First-principles data

When tetragonal GeS2 (germanium(IV) sulfide) (space group #137) is calculated with PBE+D3(BJ), the calculated E_gap is 1.11 eV. In the lab, GeS2 (phase not stated) shows a band gap of 3.4 eV.

We ran optB88-vdW on tetragonal FeSe (ferrous selenide) (space group #129) (+1.5% strain applied along the [110] axis) (remark: doubtful) and found that its lowest Γ-point phonon frequency excluding acoustic modes (imaginary reported as negative) is 139.7 1/cm.